Simulation summary

Q: What does OFR2 give for intermetallic BaSr₂Cu (space group R3m)?
A: The density of states within about 0.4 eV of the Fermi level is 1.074 states/eV per atom.

Q: What does vdW-DF-cx give for a substitutional fluorine impurity at the oxygen site (F_{O}) in Sr₃CaIrO₆ (strontium calcium iridium oxide) (space group R3̄c) (1/24 substitution)?
A: The net spin moment of the cell is 2.982 μB and the largest spin moment on one atom is 0.520 μB.